crystal & case & theory & remark & average length of the bonds undergoing the stretching vibration [angstrom] \\
\hline
α-cristobalite SiO2(101) with 4.9 single silanols per nm² & band of the O-H stretch of hydrogen-bonded OH bonded to Hf and Si (one mode per cell) at the reacting site after the step Ge-O-H* + HfCl4 → Ge-O-HfCl3* + HCl (earlier: GeCl4 binds at O-H and loses Cl as HCl, then H2O replaces the grafted group's Cl with OH, releasing HCl (three times)), 1.6 nm² cell & PBEsol & the product may have lower forms & 1.012 \\